Computed values

| formula | symmetry | system | theory | remark | result |
|---|---|---|---|---|---|
| Sc4AsSbBi2 | P2/m | neutral Bi vacancy (site 2 of 2), 32-atom cell | r2SCAN | - | density of states N(E) averaged over approximately E_F ± 0.4 eV 0.284 states/eV per atom |
| Rb4RhO4 | C2/m | - | PBEsol | - | formation energy from the elements -1.18 eV per atom |
| HfTiNbN₃ | P3m1 | C substituting for N (C_N) (next to 3 Hf and 3 Nb), 1 in 27 | PBEsol | doubtful: the result may have an error that comes from the set-up or the analysis | density of states N(E) averaged over approximately E_F ± 0.4 eV 0.392 states/eV per atom |
| Pd₃Ag₈(100) surface | C2/m | 8.6 Å film | r2SCAN | - | mean nearest-neighbour (NN) spacing 2.786 Å; film thickness measured between the outermost atomic centers 8.034 Å; shortest interatomic distance 2.765 Å |
| NiB4 | R-3m | - | HSE06 | - | calculated band-gap energy 0.00 eV |
| cubic hafnium(IV) nitride | - | Ag substituting for Hf (Ag_Hf), 1 in 24 | r2SCAN+D3(BJ) | - | substitution energy 9.39 eV |
| V₂MnBr₆ | C2/m | free-standing 2D crystal, 1 layer | r2SCAN+rVV10 | not the ground state | E_vac − E_VBM 5.30 eV |
| Nb₆WIr | Amm2 | neutral missing Nb atom (v_Nb) (site 2 of 4), 32-atom cell | PBEsol | - | density of states N(E) averaged over approximately E_F ± 0.4 eV 0.722 states/eV per atom |
| NaLa2TlSe3S | Pm | - | PET-OMat-S (machine-learned potential) | - | formation energy from the elements -1.62 eV per atom |
| SrMgPtGa₂ | Imm2 | - | PBEsol | - | Θ_D (elastic) 225.8 K |
| Ba₂MgGa₇ | P-4m2 | La substituting for Ba (La_Ba), 25% La | PBEsol | doubtful | density of states N(E) averaged over approximately E_F ± 0.4 eV 0.320 states/eV per atom |
| Pt7Cu5 | P4mm | Ni substituting for Pt (site 4 of 7), 7.14% Ni | r2SCAN | - | length of lattice vector a 2.748 Å; c-axis lattice parameter 21.60 Å; doped-site bond distance d_avg, averaged over the 12 nearest neighbours 2.679 Å; change in average atomic volume -1.118 % |
| Cs₂SrMnBr₆(10-10) surface | P-3m1 | 6.7 Å film | HSE06 | - | maximum local spin moment 4.673 μB |
| Cd₄HgS₃Se₂ | R3m | - | Stillinger-Weber (force field) | - | V/N 26.0 Å³ per atom |
| Co₈Si | I4/mmm | Fe substituting for Co (Fe_Co) (next to 11 Co and 1 Si), 1 in 24 | r2SCAN+rVV10 | - | density of states N(E) averaged over approximately E_F ± 0.4 eV 0.762 states/eV per atom; spin polarization around the Fermi energy -62.11 %; net spin magnetization integrated over the cell 42.74 μB; maximum local spin moment 2.860 μB |
| CsK₂Br₃ | Immm | neutral Cs-on-K antisite defect (Cs_K), 30-atom cell, from the pure elements | SOGGA11 | doubtful: it includes the strain energy of another functional's geometry | formation enthalpy 0.60 eV |